Computed values

Formula & Case & Functional & Mean length of the As atom's bonds to the host (in the top atomic layer (a site that bears an adatom)) [Å] & d̄(As–host), top layer, threefold site [Å] & avg. As-host bond length (As in atomic layer 3) [Å] & Fifth-layer mean As–host bond length [Å] \\
\hline
clean Al-adatom AlN(000-1)-(2×2) surface & neutral As atom on N's site, 1.00 nm² simulation cell & r2SCAN+rVV10 & 2.46 & 2.36 & 2.32 & 2.24 \\